Calculated properties

compound; system; method; remark; result
NH₂/OH/NH-terminated amorphous Si₂N₂O (1.7, 3.4 and 3.4 groups/nm², respectively); reaction Ge2H6 → Ge2H5* + H* (with the H going to the surface's N or O, opening one of the surface's Si-N bonds), A = 1.18 nm² per cell; ωB97M-V//r2SCAN+rVV10; "r2SCAN+rVV10 missed its lab check on barriers; an unconfirmed saddle; its edge-sharing tetrahedra may be unusually reactive; one patch of a glass that a learned potential made; the saddle may be that of another motion; the slab has a lower form"; "activation energy Ea referenced to the adsorbed state 1.76 eV; transition-state energy relative to the separated reactants 1.21 eV"
otherwise H-terminated Si₀.₅Ge₀.₅(001)-(2×1), coherently strained to Si (−2.0% strain); reaction SiH2Cl2(g) → SiH2Cl* + Cl* (dissociative adsorption) at the two atoms of one dimer (bare Si and bare Si), A = 2.36 nm² per surface cell; rev-vdW-DF2//r2SCAN+rVV10; "r2SCAN+rVV10 missed its lab check on barriers; one random arrangement of the alloy"; "Ea (relative to the adsorbed state) 0.12 eV; transition-state energy relative to the separated reactants -0.25 eV; activation energy for the back reaction 1.90 eV; overall energy barrier (largest rise from any state to a later one) 0.12 eV"
otherwise H-covered Ge(110); reaction SnH4(g) → SnH3* + H* (dissociative adsorption) at two bonded surface atoms (bare Ge and bare Ge), 1.36 nm² cell; RPBE//r2SCAN+rVV10; r2SCAN+rVV10 missed its lab check on barriers; "Ea (relative to the adsorbed state) 0.40 eV; transition-state energy relative to the separated reactants 0.52 eV; activation energy for the back reaction 1.60 eV; overall energy barrier (largest rise from any state to a later one) 0.52 eV"
otherwise clean silicon(001)-2×1, strained by −3.0% in-plane; reaction H* + H* → H2(g) (recombinative desorption) at the two atoms of one dimer (Si-H and Si-H), A = 2.22 nm² per surface cell; HSE06-D3(BJ)//r2SCAN+rVV10; r2SCAN+rVV10 missed its lab check on barriers; "activation barrier 2.41 eV; energy barrier of the reverse surface reaction, from adsorbed products 0.54 eV"
fluorine-covered α-cristobalite SiO₂(101) at 4.9 F atoms/nm²; etch step (*O)3SiF + ClF3(g) → (*O)2SiF2 + *OClF2 (ClF3 breaking the Si-O back bond), simulation cell of 1.63 nm²; HSE06-D3(BJ)//r2SCAN+rVV10 with a CCSD(T) cluster correction; "r2SCAN+rVV10 missed its lab check on barriers; a lower path may exist"; "forward barrier from the adsorbed state 1.04 eV; transition-state energy relative to the separated reactants 0.82 eV; overall energy barrier (largest rise from any state to a later one) 1.04 eV"
β-Si3N4(0001) with 6.0 Cl and 6.0 NH per nm²; etch step (*N)2(*NH)SiCl + HCl(g) → (*N)2SiCl2···*NH2 (HCl adding across the Si-N back bond (to *NH)), 1.50 nm² cell; r2SCAN+rVV10; this method missed its lab check on barriers; "forward barrier from the adsorbed state 2.00 eV; transition-state energy relative to the separated reactants 1.83 eV; energy barrier for the reverse reaction 0.07 eV; overall energy barrier (largest rise from any state to a later one) 2.00 eV"
adsorbate-free Ge-terminated Si(001) surface with 2×1 periodicity; reaction Ga (adatom) + Ge (top layer) → Ga (top layer) + Ge (adatom) (an adatom's exchange into the top layer), A = 2.36 nm² per surface cell; RPBE//r2SCAN+rVV10; not checked against measurements; "activation barrier 0.77 eV; activation energy for the back reaction 0.43 eV"
pristine Pt(111) surface; reaction Hf(NMe2)4 → Hf(NMe2)3* + NMe2* (dissociative adsorption), A = 1.07 nm² per surface cell; r2SCAN+rVV10; "this method missed its lab check on barriers; a higher saddle may lie on the way; crowded by its periodic images; its electronic state is in doubt; the saddle covers only a later part of the step"; "Ea (relative to the adsorbed state) 0.89 eV; transition-state energy relative to the separated reactants -3.38 eV; activation energy for the back reaction 0.06 eV"
a-HfO₂ with 6.7 OH/nm²; reaction O-H* + AlMe2(OiPr) → O-AlMe(OiPr)* + CH4 (first ligand exchange), A = 1.19 nm² per surface cell; ωB97M-V//r2SCAN+rVV10; "r2SCAN+rVV10 missed its lab check on barriers; one patch of a glass that a learned potential made"; "Ea (relative to the adsorbed state) 0.92 eV; transition-state energy relative to the separated reactants -1.67 eV; energy barrier of the reverse surface reaction, from adsorbed products 1.88 eV"
hydroxylated rutile SnO₂(110) with terminal OH at 4.7 nm⁻² and bridging OH at 4.7 nm⁻²; "reaction O-Sn(NMe2)3* → O-SnH(NMe2)2* + MeN=CH2 (β-hydride elimination; following O-H* + Sn(NMe2)4 → O-Sn(NMe2)3* + HNMe2; the grafted Sn is bonded to one O and one OH of the surface), A = 1.29 nm² per surface cell"; RPBE//r2SCAN+rVV10; "not checked against measurements; a lower path may exist; other bonds change too; sensitive to the slab's thickness"; "Ea from the start of the path 1.81 eV; energy barrier of the reverse surface reaction, from adsorbed products 1.13 eV"
otherwise H-terminated 4H-SiC(0001̄) with bilayer steps; "reaction SiCl3CH3(g) → SiCl2CH3* + Cl* (dissociative adsorption; SiCl2CH3 goes to the C atom and Cl to the Si atom) at an atom of a step's edge and a top atom bonded to it (bare Si and bare C), A = 2.62 nm² per surface cell"; HSE06-D3(BJ)//r2SCAN+rVV10; r2SCAN+rVV10 missed its lab check on barriers; "Ea (relative to the adsorbed state) 0.12 eV; transition-state energy relative to the separated reactants -0.59 eV; activation energy for the back reaction 2.98 eV; overall energy barrier (largest rise from any state to a later one) 0.12 eV"
pristine Cu(111); "reaction HfCp2Me2 → C12H15Hf* + H* (by C-H scission; HfCp2Me2 = bis(cyclopentadienyl)dimethylhafnium), A = 0.88 nm² per cell"; RPBE//r2SCAN+rVV10; r2SCAN+rVV10 missed its lab check on barriers; "activation energy Ea referenced to the adsorbed state 1.79 eV; transition-state energy relative to the separated reactants 2.23 eV"
bare TiN(100); reaction SiPh(OMe)3 → SiPh(OMe)2* + OMe* (SiPh(OMe)3 = trimethoxy(phenyl)silane), 1.16 nm² cell; r2SCAN+rVV10; "this method missed its lab check on barriers; crowded by its periodic images"; "activation energy Ea referenced to the adsorbed state 1.14 eV; transition-state energy relative to the separated reactants -1.35 eV"